Computed values

PET-OMat-S (machine-learned potential) run on NiPtSi₂ (space group P2₁/m, #11), Pm order with 50% unlike pairs finished: energy relative to the Pmc21 order = -4.756 meV/atom
rev-vdW-DF2 run on PbS₂Sn (space group Pmn2₁, #31) finished: energy relative to the Pmc21 order = 8.776 meV/atom
hybrid DFT (HSE06) run on ordered Mg₀.₅Zn₀.₅O (space group Pmn2₁, #31) (remark: doubtful: it includes the strain energy of another functional's geometry) finished: energy relative to the Pmc21 order = 1.853 meV/atom